formula  space group  system  method  remark  result
one Ni adatom at the triangular-microfaceted B step of the Ag(111) surface  -  -  transition-state theory on r2SCAN+rVV10  this method missed its lab check on barriers  hop frequency per pathway for crossing the descending step at 25 °C 180000 s⁻¹; hop frequency per pathway for crossing the descending step at 100 °C 4.8e+06 s⁻¹; hop frequency per pathway for crossing the descending step at 250 °C 2e+08 s⁻¹; hop frequency per pathway for crossing the descending step at 400 °C 1.6e+09 s⁻¹
gallium nitride (GaN)  -  defect pair of a Cd-on-Ga substitution and a S-on-N substitution, charge +1, spin 1/2, about C1 symmetry, nucleus: Ga with 4 N at 1.92 to 1.96 Å, 5.21 Å from the atom with the most spin  DD-PBE0 on HSE06 geometries  -  CQ(⁶⁹Ga) -6.92 MHz; spin density integrated over the atom's Voronoi cell 0.002 electrons
a-GaZnO (Ga:Zn = 5:1)  -  O atom (bonded to 3 Ga; 3.12 Å from the defect) at an O vacancy with one H 3.9 Å away (charge +1; as H on metal; the missing O was bonded to 3 Ga; the metals nearest to the vacant site are Ga at 1.8 Å, Ga at 2.1 Å, Ga at 2.4 Å, Ga at 2.9 Å and Ga at 3.2 Å)  DFT-r2SCAN  such values missed their lab check; a learned potential made the glass  C_Q (e²qQ/h) of ¹⁷O 5.85 MHz; electric-field-gradient (EFG) asymmetry η 0.33
fluorine substituting for oxygen in amorphous gallium zinc oxide with Ga:Zn = 1:2  -  average over sites  DD-PBE0  a learned potential made the glass; not checked against measurements  Fermi level, counted upwards from the conduction band minimum, at which the ion takes two electrons and parts into a neutral O vacancy and a distant ion (charge +1) -0.26 eV
the reaction CoCp(CO)2* → Co(cyclo[CCHCHCHCH])(CO)2* + H* on Co/Si-terminated CoSi(100) precovered with 5.1 I per nm²  -  1.56 nm² cell  harmonic transition-state theory on RPBE//rev-vdW-DF2  the barrier may be too high, as the path starts above the reactants' lowest state; may be too fast, as any rise to the separated fragments isn't counted; the reactant is unbound in this method, so this means little  log10 kf(200 °C) in s⁻¹ 5.0; log10 kf(300 °C) in s⁻¹ 6.4; log10 kf(400 °C) in s⁻¹ 7.4
IGZO (InGaZnO4)  P2/m  defect pair of a N-on-O substitution and a Zn-on-Ga antisite, cation-ordered model, O sublattice site surrounded by 2 Ga + 2 Zn at 1.99 Å on average, spin moment 2 μB at charge 0 and 1 μB at charge -1, higher-energy local minimum at charge -1  DD-r2SCAN  one charge is never the lowest (negative U); the pair isn't bound at some charges  (0/-) defect level above the top of the valence band 1.85 eV; (0/-) defect level below the bottom of the conduction band 2.23 eV
substitutional Pd at the Cu site 3.5 Å below the Al-terminated θ-CuAl2(001) surface  -  -  RPBE on rescaled rev-vdW-DF2 geometries  the same calculation in rev-vdW-DF2 missed its lab check on pure metals  substitutional energy of Pd at the Cu site (μ_Pd and μ_Cu from the pure solids) -1.21 eV
dicobalt silicide (Co2Si)  Pnma  randomly placed Co atoms on Si sites, orientational average without atomic motion, starting from ferromagnetic order, defects on 36% of silicon positions or 12.0 out of 100 sites in the crystal  r2SCAN + Kubo-Greenwood on PBEsol geometries  may be somewhat high, as the method gives the perfect crystal a resistivity too; unreliable and perhaps mostly an artifact, as the method gives even the perfect crystal a sizable resistivity; the host has few or slow carriers, so it may be off severalfold; functionals differ widely on it; any ferromagnetism of this host is weak, and may not be real; this functional tends to overestimate metals' moments  single-spin-channel residual resistivity ρ0 (spin parallel to the initial magnetisation) 76 μΩ·cm; single-spin-channel residual resistivity ρ0 (spin antiparallel to the initial magnetisation) 450 μΩ·cm
free pair of neutral lutetium and mercury atoms  -  lowest-energy state found, zero impact parameter, as a function of c.m. collision energy  scalar-relativistic r2SCAN  not checked against measurements  distance of closest approach r0 at E = 1 eV 2.326 Å; distance of closest approach r0 at E = 3 eV 2.119 Å; distance of closest approach r0 at E = 10 eV 1.831 Å; distance of closest approach r0 at E = 30 eV 1.546 Å; distance of closest approach r0 at E = 100 eV 1.250 Å; distance of closest approach r0 at E = 300 eV 1.005 Å
one As atom filling a single Ti vacancy 0.4 Å beneath the Si/Ti-terminated (210) facet of TiSi  -  b shortest, a longest axis (b < c < a)  BEEF-vdW on rescaled rev-vdW-DF2 geometries  the same calculation in rev-vdW-DF2 missed its lab check on pure metals  E_form(As_Ti) with respect to AsH3(g) − 3/2 H2(g) and solid Ti 1.26 eV; energy of the impurity at this site relative to the same kind of site 5.1 Å deep (negative means more stable here) -2.00 eV
slab of hexagonal wurtzite AlN(0001) in contact on both sides with the (0001) surface of short-circuited ruthenium electrodes  -  16 cation planes thick, hcp Ru strained to fit the film, abrupt single-domain model, planes counted from the interface that the polarization points away from  r2SCAN+rVV10  not checked against measurements  mean Bader charge per cation in cation plane 7 2.40 e; mean Bader charge per cation in cation plane 8 2.40 e; mean Bader charge per cation in cation plane 9 2.40 e; mean Bader charge per cation in cation plane 10 2.40 e; mean Bader charge per cation in cation plane 11 2.40 e; mean Bader charge per cation in cation plane 12 2.40 e
an extra Sn atom in amorphous LaAlO3  -  charge +2, mean over cells  HSE06 on r2SCAN geometries  not checked against measurements; a learned potential made the glass; a lower path may be missing  energy barrier to migrate 10 Å from the most stable site 3.04 eV
(0001)-oriented beta-Si3N4 with surface concentrations of 6.0 NH2/nm2 and 6.0 NH/nm2  -  reaction N-Zr(NH2)2(NMe2)* + NH3 → N-Zr(NH2)3* + HNMe2 (co-reactant's ligand exchange; following N-H* + Zr(NMe2)4 → N-Zr(NMe2)3* + HNMe2 and then N-Zr(NMe2)3* + NH3 → N-Zr(NH2)(NMe2)2* + HNMe2 and then N-Zr(NH2)(NMe2)2* + NH3 → N-Zr(NH2)2(NMe2)* + HNMe2; the grafted Zr is bonded to one N, one NH and one NH2 of the surface), periodic cell with a 1.50 nm² cross section  transition-state theory on RPBE//r2SCAN+rVV10  r2SCAN+rVV10 missed its lab check on barriers  log10 of the reaction rate per free site (s⁻¹) from the gas phase at 1 Torr and 100 °C -7.6; log10 of the reaction rate per free site (s⁻¹) from the gas phase at 1 Torr and 200 °C -5.6; log10 of the reaction rate per free site (s⁻¹) from the gas phase at 1 Torr and 300 °C -4.2; log10 of the reaction rate per free site (s⁻¹) from the gas phase at 1 Torr and 400 °C -3.3; lg(k/s⁻¹) for passage over the barrier from the adsorbed state at 100 °C -1.1; lg(k/s⁻¹) for passage over the barrier from the adsorbed state at 200 °C 1.8
gas-phase dissociative ionization e⁻ + SbMe2(OSiMe3) → SbMe2 + OSiMe3⁺ (rearranged) + 2 e⁻  -  -  PBE0-D3(BJ)//ωB97X-D3(BJ)  not checked against measurements  thermodynamic threshold (T = 0 K) 9.60 eV
amorphous In-Ga-Zn-O (In:Ga:Zn = 3:1:1)  -  O atom (bonded to 2 In and 2 Ga; 3.09 Å from the defect) at an O vacancy holding one H (charge +1; as H on metal; the missing O was bonded to 3 In; nearest metals In at 2.0 Å, In at 2.1 Å, In at 2.3 Å, Zn at 2.8 Å and Ga at 3.3 Å)  LAK on r2SCAN geometries  such values missed their lab check; a learned potential made the glass; includes a lasting rearrangement of the glass  C_Q (e²qQ/h) of ¹⁷O -1.72 MHz
interstitial H in amorphous In-Ti oxide (In:Ti = 5:1)  -  charge +1, as a hydroxyl whose O is bonded to In at 2.15 Å, In at 2.21 Å, In at 2.26 Å, with the next O 1.7 Å from H  DFT-r2SCAN  a learned potential made the glass; this method's wavenumbers just missed their lab check  harmonic O–H bond-stretching wavenumber 3095 1/cm; O–H distance 0.995 Å; QTAIM charge of H 0.60 e